DFT results

cubic In2O3, beryllium substituting for indium, Wyckoff 24d, CN = 6 (O), d_avg = 2.19 Å
functional: r2SCAN meta-GGA
distance from the Be atom to its nearest neighbour, O (charge -1): 1.61 Å
displacement of the Be atom from the lattice site (charge -1): 0.76 Å